Calculated properties

r2SCAN+rVV10 gives the reaction Se-Se + HBr → Se-Br + H-Se of one molecule with one Se-Se bond in amorphous phase of GeSe2 (at one 2.34 Å bond picked as typical, with the attacked Se bonded to 1 Se and 1 Ge, and the leaving Se to 1 Se and 1 Ge at an angle of 102° to the bond, at the transition state) (remark: a learned potential made the glass; the highest of 2 saddles; the attacked bond doesn't fully break) a QTAIM charge of the attacked Se center of -0.20 e, a Bader charge on the leaving Se atom of 0.20 e, a q_Bader(Br of the molecule) of -0.53 e and a net Bader charge on the transferring H of 0.06 e.